Task: estimate the r²SCAN result for Ba8LaZn3Ta6O27 in P-31m.
Answer: density 7.98 g/cm³, energy above competing phases 39 meV/atom, cohesive energy 6.41 eV/atom and states at Fermi level 0.23 per eV per atom